Computed values

* Ir (Fm-3m), step edge parallel to [010] between (100) terraces, vicinal model: unreconstructed (701), single-height steps, terrace width = 13.4 Å: RPBE on rescaled PBEsol geometries (remark: the same calculation in r2SCAN+rVV10 missed its lab check) step energy per repeat unit along the edge 404 meV, step line energy 104.0 meV/Å